Computed values

| Crystal | Case | Theory | Remark | Segregation energy at the most favorable segregation site, referenced to the lowest-energy bulk Rh site (negative means segregation is favorable) [eV] |
|---|---|---|---|---|
| S-decorated Σ5(001) twist GB in fcc-Rh | 1.38 solutes per nm² of boundary | RPBE | the same calculation in r2SCAN missed its lab check | -1.22 |